hybrid DFT (HSE06) gives Rb2NaCrF6 [Fm-3m] a theoretical band gap of 5.84 eV.
hybrid DFT (HSE06) predicts that Ba₄SiGe₃N₈ [P4̄, tetragonal] has a theoretical band gap of 3.62 eV.
hybrid DFT (HSE06) predicts that the Sr₃As₂(0001) surface [P3̄m1, trigonal] (t_film = 13.5 Å) has a theoretical band gap of 1.63 eV.
rVV10 gives Ni4Br5Cl3 [P1] a theoretical band gap of 0.00 eV.